We ran HSE06 on a sheet of InGaS2 and found that its computed E_gap is 2.74 eV.

When rutile NbO2 is calculated with revPBE, the computed E_gap is 0.00 eV. As measured, NbO2 (I41/a) has a band gap of 0.88 eV.

We ran LDA on GaIn2Te2Se (space group Immm) (under an applied pressure of 3 GPa) and found that its computed E_gap is 0.00 eV.

When cubic perovskite NbSrO3 (-2.4% (001) biaxial strain) is calculated with PBE, the computed E_gap is 0.00 eV.

We ran RPBE on TiTa2NbCo8 (space group R3m) and found that its computed E_gap is 0.00 eV.

When α-cristobalite-like CO2 is calculated with HSE06@PBE, the computed E_gap is 8.97 eV.

We ran HSE03 on TiZrPb2O6 (space group Amm2) and found that its computed E_gap is 3.09 eV.

We ran HSE06@PBE on ZnSiN2 (space group R-3m) (-3% biaxial strain in the (0001) plane) and found that its computed E_gap is 3.88 eV.